| Formula | System | Theory | Remark | Result |
|---|---|---|---|---|
| bare Co(0001) | reaction HfCl4 → HfCl3* + Cl* at a full inhibitor layer of 3-hexyne (bound by hexyne → C6H9* + ½ H2; 3.4 per nm²), less one molecule per cell,, 1.47 nm² cell, gas at 10 Pa | transition-state theory on rev-vdW-DF2//r²SCAN+rVV10 | not checked against measurements; from a constrained structure, not a true saddle; the top may be a constrained point on the way into the layer; with estimated vibrations | Arrhenius activation energy of the reaction from the adsorbed state (250 °C) 0.24 eV; log10 of the rate constant of the reaction from the adsorbed state in s⁻¹ (250 °C) 11.2; log10 of the reverse rate constant in s⁻¹ (250 °C) 10.5; log10 of the forward rate per site in s⁻¹, ignoring the reverse reaction (250 °C) 3.1 |
| gas-phase reaction SeH(NEtMe) → SeH + NEtMe | - | r²SCAN-D4//PBE0-D3(BJ) | not checked against measurements | bond dissociation enthalpy at 298 K 180.6 kJ/mol |
| gaseous ZnBrI | name: bromoiodozinc | r²SCAN-D4//ωB97X-D3(BJ) | not checked against measurements | adiabatic ionization energy 9.65 eV; adiabatic electron affinity 1.38 eV |
| w-Al$_{0.75}$Sc$_{0.25}$N with Mg at 18.8% of the metal sites and charge-balancing vacancies at 6.25% of the N sites | fully relaxed, single Al$_{27}$Sc$_{12}$Mg$_9$N$_{45}$ SQS | r²SCAN+rVV10 | not checked against measurements | lattice constant a 3.346 Å; lattice constant c 4.755 Å |
| gaseous Mo(O)Me⁺ | triplet, cation of: methyloxomolybdenum | r²SCAN-D4//ωB97X-D3(BJ) | the singlet is spin-contaminated, so the true gap is probably about twice this | electronic energy of the singlet relative to the triplet 0.23 eV |
| SiH2(NHtBu)2 adsorbed on bare InP(110) | intact molecule, surface coverage 0.68 nm^-2 | r²SCAN+rVV10 | this method missed its lab check | adsorption energy (negative if bound) -1.34 eV |
| one Ga atom on free-standing single-layer h-BN with a tetravacancy (one N and its three neighbours) having 6 H-terminated rim atoms, one H each | at the transition state for crossing the sheet | r²SCAN+rVV10 | - | distance from the sheet's mid-plane 0.00 Å; Bader charge of Ga 0.07 e; Hirshfeld moment of Ga 0.62 μB; net spin moment 1 μB; shortest Ga-H distance 2.23 Å; shortest Ga-N distance 2.41 Å |
| an O vacancy near the interface of Al2O3 on As-terminated In0.5Ga0.5As(001) | 4.1 Å into the amorphous Al2O3 from interface 1, the upper As-terminated (001) face of In0.5Ga0.5As against Al2O3, at a site bonded to 3 Al | HISS | one site in one model; shallow levels aren't counted | stable charge across the gap of In0.5Ga0.5As 0.00 e |
| freestanding (0001)-oriented film of wurtzite ZnO (P63mc, 3 cation layers thick) | 2×2 cell (36 Å²), adsorbed ion pairs at 2 per cell, F⁻ on the positive face, H⁺ on the negative face | HSE06 on r²SCAN+rVV10 geometries | not checked against measurements; sensitive to the arrangement of H; the k-mesh can miss a band edge | ionisation energy (polarization's positive face) 7.58 eV; ionisation energy (polarization's negative face) 5.86 eV; electron affinity (polarization's positive face) 4.55 eV; electron affinity (polarization's negative face) 2.83 eV; theoretical band gap (counting any surface states) 3.03 eV |
| amorphous InGaZnO_x (In/Ga/Zn molar ratio 2/2/1) | Ga atom (bonded to 4 O; 2.73 Å from the defect) at interstitial H (charge +1; as a hydroxyl; nearest metals In at 2.6 Å, Ga at 2.6 Å, In at 2.7 Å, Ga at 2.7 Å and Ga at 3.0 Å) | DFT-r2SCAN | such values missed their lab check; a learned potential made the glass | quadrupole coupling C_Q of ⁷¹Ga -12.6 MHz; field-gradient asymmetry η 0.24 |
| gas-phase reaction CH2CHCHCH2 → CH2CCCH2 + H2 | - | rev-vdW-DF2//PBE0-D3(BJ) | not checked against measurements | reaction enthalpy at 298 K 182.4 kJ/mol |
| polar orthorhombic (Pca21) HfO2 with Ce on 9.38% of the cation sites | stress-free, one quasi-random Hf29Ce3O64 cell, uniform polarization reversal through the tetragonal structure | r²SCAN+rVV10 | - | volume per cation site (at the transition state) 33.85 Å³; theoretical band gap (at the transition state) 2.53 eV |
| surface reaction COOH_ads → COH_ads + O_ads on single-crystal Cu(111) | - | optB88-vdW//rev-vdW-DF2 | the same calculation in rev-vdW-DF2 missed its lab check; probably too high; only an estimate, as no saddle converged | activation barrier from the adsorbed reactant 2.20 eV |
| amorphous In-Ga-Zn oxide (In:Ga:Zn = 2:1:2) | In atom (with a share of the trapped electrons; neighbours O at 2.15, 2.18, 2.19, 2.24 and 2.41 Å; nearest metal Ga at 2.73 Å; 1.94 Å from the defect) at an O vacancy (charge 0; the missing O was bonded to 1 In and 2 Ga; nearest metals Ga at 1.2 Å, In at 1.9 Å, Ga at 2.1 Å, Ga at 3.3 Å and Zn at 3.4 Å) | HSE06 ΔSCF on r²SCAN geometries | not checked against measurements; a learned potential made the glass; it may ionize in a larger cell | core-level In 3d binding-energy shift (relative to its element's mean in the defect-free film) -0.70 eV |
| Si(100)-p(2×2) (clean, buckled dimers) | C atom (in C5H7O; bonded to O and 2 C) of reacted acetylacetone (enol) (split into C5H7O (on Si) and OH (on Si)), θ = 0.85 nm⁻² | r²SCAN on r²SCAN+rVV10 geometries | other products may be lower | Bader charge of C (ground state) 0.78 e |
| amorphous SiO$_2$ with 4.1 OH/nm² | reaction iPrOH → OiPr* + H* (by O-H scission, opening one of the surface's Si-O bonds; iPrOH = isopropanol), 1.45 nm² periodic slab, gas held at 10 Pa | transition-state theory on rev-vdW-DF2//r²SCAN+rVV10 | this method missed its lab check on sticking probabilities; a higher saddle may lie on the way; a lower path may exist; one patch of a glass that a learned potential made; the product can fall back, so it assumes a further step that takes 1 s; the slab has a lower form; with estimated vibrations | log10 of the net rate per site in s⁻¹, ignoring competing reactions (150 °C) -4.5; log10 of the net rate per site in s⁻¹, ignoring competing reactions (250 °C) -5.9; log10 of the net rate per site in s⁻¹, ignoring competing reactions (350 °C) -7.1; log10 of the net rate per site in s⁻¹, ignoring competing reactions (450 °C) -7.9 |
| a free-standing (0001) film of 4 cation layers cut from hexagonal (P-3m1) La2O3 | indexed on a 3.9 × 3.9 × 6.1 Å cell, 2×2 cell, with 7 H2O taken up on each face per 53 Å² cell | r²SCAN+rVV10 | not checked against measurements; the film left that phase as it relaxed, and what it became depends on the search; the phase may yet survive in DFT | mean cation Bader charge in cation layer 1 (counted from the surface, mean of both faces) 2.17 e; mean cation Bader charge in cation layer 2 (counted from the surface, mean of both faces) 2.11 e |
| free pair of neutral copper and strontium atoms | lowest-lying state found, measured from the free-atom dissociation limit | scalar-relativistic CCSD(T) | not checked against measurements | interaction energy (0.8 Å apart) 312.2 eV; interaction energy (0.9 Å apart) 185.2 eV; interaction energy (1 Å apart) 114.5 eV; interaction energy (1.5 Å apart) 12.81 eV; interaction energy (1.6 Å apart) 8.354 eV; interaction energy (1.8 Å apart) 3.456 eV |
| gas-phase ion-pair formation e⁻ + Nb(NMe2)4 → Nb(NMe2)3⁺ + NMe2⁻ + e⁻ | - | B2GP-PLYP-D3(BJ)//ωB97X-D3(BJ) | not checked against measurements | thermochemical threshold energy at 0 K 8.11 eV |
| amorphous InGaZnO_x (In/Ga/Zn molar ratio 1/4/1) | O atom (bonded to 3 Ga; 1.96 Å from the defect) at an O vacancy (charge +2; the missing O was bonded to 3 Ga; nearest metals Ga at 1.8 Å, Ga at 2.1 Å, Ga at 2.3 Å, In at 2.8 Å and Ga at 3.3 Å) | HSE06 on r²SCAN geometries | such values missed their lab check; a learned potential made the glass; includes a lasting rearrangement of the glass | quadrupole coupling C_Q of ¹⁷O 5.69 MHz |
| gas-phase oxidative addition CuCp + Si2H6 → Cu(SiH3)2Cp | - | r²SCAN-D4//ωB97X-D3(BJ) | the same calculation in ωB97M-V missed its lab check on activation energies | activation enthalpy at 298 K (from separated reactants, singlet path) -131.3 kJ/mol |
| gaseous RuO(OH)⁻ | singlet, anion of: hydroxooxoruthenium | ωB97M-V//ωB97X-D3(BJ) | a ground state's spin is unsure | electronic energy of the quintet relative to the singlet 0.17 eV; electronic energy of the triplet relative to the singlet 0.18 eV |
| reaction TiCp(NH)Cl3* → TiCp(NH)Cl2* + Cl* on N/Ti-terminated TiN(100) | - | rev-vdW-DF2 | this method missed its lab check | activation barrier from the adsorbed reactant 0.50 eV |
| the gas-phase ion-pair formation e⁻ + HfI3 → HfI2⁺ + I⁻ + e⁻ | - | ωB97M-V//ωB97X-D3(BJ) | not checked against measurements | thermochemical threshold energy at 0 K 7.97 eV |
| aqueous cleavage of the Si-C bond of Si(OH)3-CH2NH2 (a cluster model of a low-k film, as made or after a plasma) by HF | with 3 extra explicit water molecules and 1 M etchant, via an associative route | LC-ωPBE-D3(BJ)/SMD//B3LYP-D4 | this method missed its lab check | Gibbs energy barrier at 25 °C (largest rise from the reactants or any minimum reached first) 125.6 kJ/mol; log10 of the Eyring rate per bond in s⁻¹ (25 °C, 1 mol/L of etchant) -9.2 |
| the gas-phase reaction HfF2(OH)2 → HfF(OH)2 + F | - | PBE0-D3(BJ) | not checked against measurements | bond dissociation enthalpy at 298 K 648.2 kJ/mol; reaction entropy at 298 K and 1 bar 134 J/(mol K) |
| TiN(001)/a-Ta$_2$O$_5$/TiN(001) (+5.2 O/nm²) | N atom (bonded to 5 Ti at 2.11 to 2.16 Å; in the electrode's outer plane) in a stack | DFT-r2SCAN | one small model of the interface | Bader charge of N (ground state) -1.68 e |
| amorphous InGaZnO_x (In/Ga/Zn molar ratio 1/3/6) | O atom (bonded to 4 Zn at 1.94 to 2.05 Å), undefected host, quenched structure no. 3 | HSE06 on r²SCAN geometries | such values missed their lab check; a learned potential made the glass | quadrupole coupling C_Q of ¹⁷O -2.89 MHz |
| zinc blende SiC | Ga$_\text{C}$ defect, 1×10²⁰ cm⁻³ of defects in the -1 charge state, neglecting phonon-carrier scattering | HSE06 (partly with r²SCAN force constants) + T-matrix and Boltzmann transport | the same calculation in r2SCAN missed its lab check on dopants that give free carriers; the defect's scattering is probably a little low | mean phonon-defect scattering rate from the force-constant change alone (2 THz) 0.13 ns⁻¹; mean phonon-defect scattering rate from the force-constant change alone (3 THz) 0.71 ns⁻¹; mean phonon-defect scattering rate from the force-constant change alone (4 THz) 2.7 ns⁻¹; mean phonon-defect scattering rate from the force-constant change alone (6 THz) 27 ns⁻¹; mean phonon-defect scattering rate from the force-constant change alone (8 THz) 190 ns⁻¹; mean phonon-defect scattering rate from the force-constant change alone (12 THz) 110 ns⁻¹ |
| elementary step *SiCl → *Cl + *Si on Rh(111) | - | harmonic transition-state theory on r²SCAN+rVV10//rev-vdW-DF2 | the same calculation in rev-vdW-DF2 missed its lab check on barriers; the slab's lower magnetic state isn't used | log10 of the forward rate constant in s⁻¹ (200 °C) 4.2; log10 of the forward rate constant in s⁻¹ (300 °C) 5.6; log10 of the forward rate constant in s⁻¹ (400 °C) 6.7; log10 of the backward rate constant in s⁻¹ (300 °C, per site at unit coverages) 6.0 |
| 3R-MoS$_2$ | Si$_\text{i}$ defect | DD-RSH-CAM | a further charge may be stable; a lower state may be missing; this method missed its lab check | highest stable charge 2 e; lowest stable charge 0.00 e |
| clean Cu$_2$O(111) surface | ordered monolayer of the phosphonic acid C11H23O3P (R-PO(OH)2 → RPO3H* + H*, R = undec-10-enyl, H* on a surface anion) | r²SCAN+rVV10 on rev-vdW-DF2 geometries | not checked against measurements; a non-stoichiometric surface may be more stable; a small difference, which magnifies errors; at one density or more, not every molecule is bonded to the surface; at one density or more, protons moved, so the layer isn't quite the equation's product; at one density or more, includes a rearrangement of the surface | reaction energy per added molecule (on going from 3.23 to 4.84 per nm², negative if favourable) -2.6 eV |